Calculations on nickel mercury fluoride (NiHgF3) (Pm-3m, No. 221) with MACE-MPA-0 (machine-learned potential) yield a longitudinal wave speed cL in a polycrystal of 4.481 km s⁻¹, a polycrystalline shear wave velocity of 2.193 km s⁻¹ and a Debye temperature from elastic constants of 308.0 K. Calculations on SnSi2C3 (Imm2) with PBE yield a D(E) averaged from about 0.2 eV below to about 0.2 eV above EF of 0.254 states/eV per atom.